Calculated properties

Calculations on Ag₂Ga₂TeSe₃ (C2) with r2SCAN+rVV10 yield a F_vib(50 K) of 23 meV/atom, a F_vib(100 K) of 16 meV/atom, a F_vib(200 K) of -11 meV/atom, a F_vib(298 K) of -49 meV/atom, a F_vib(600 K) of -210 meV/atom and a F_vib(1000 K) of -483 meV/atom.
With DFT-r2SCAN, we obtain for Ba2N2F (C2/c) a F_vib(50 K) of 49 meV/atom, a F_vib(100 K) of 45 meV/atom, a F_vib(200 K) of 27 meV/atom, a F_vib(298 K) of -1 meV/atom, a F_vib(600 K) of -124 meV/atom and a F_vib(1000 K) of -344 meV/atom.